DFT results

[r2SCAN+rVV10 on rescaled rev-vdW-DF2 geometries] subsurface interstitial H under the Si-terminated ZrSi2(021) surface, axes c < a < b, the most weakly bound atom of an adsorbed layer of 9.8 H atoms/nm² (6 per cell), with the others left on the surface, most stable site up to 2.58 Å deep (remark: the same calculation in rev-vdW-DF2 missed its lab check on pure metals): relative energy vs. surface H = 0.97 eV
[r2SCAN+rVV10 on rescaled rev-vdW-DF2 geometries] subsurface interstitial H under the Mo(100) surface, the most weakly bound atom of an adsorbed layer of 10.1 H atoms/nm² (8 per cell), with the others left on the surface, most stable site 2.15 to 4.3 Å deep (remark: the same calculation in rev-vdW-DF2 missed its lab check on pure metals): relative energy vs. surface H = 1.09 eV